We ran HSE06 on Co₂ZrGe₂ [I4/mmm] (biaxially strained by +0.8% in the (110) plane) and found that its minimum optical phonon frequency ω_min at the Γ point (imaginary modes negative) is 138.7 cm⁻¹.

We ran r²SCAN+D3(BJ)-ATM+SOC on Li₄AuI₂Cl [P2/m] and found that its ΔE_f is -1.28 eV per atom.

When WPt₅ [P6̄2m] (under an applied pressure of 4.5 GPa) is calculated with PBEsol, the density of states within about 0.2 eV of the Fermi energy is 1.063 states/eV per atom.

When ZrTe [I4₁md] is calculated with MACE-MPA-0 (machine-learned potential), the minimum optical phonon frequency ω_min at the Γ point (imaginary modes negative) is 99.30 cm⁻¹.

When MgYPdAg [F4̄3m] is calculated with PBEsol, the incompressibility is 86 GPa.

When VF₃ [Pm3̄m] is calculated with PBEsol+DMFT, the largest local d moment surviving at long times in the paramagnet is 1.958 μB and the highest instantaneous on-site magnetic moment of the d electrons is 2.078 μB.

We ran WC on YScIn₂N₄ [R3̄m] (remark: doubtful: it includes the strain energy of another functional's geometry) and found that its ΔE_f is -0.89 eV per atom.

We ran PBEsol on RbSrIrH6 [F-43m] and found that its volume per atom is 13.4 A^3/atom.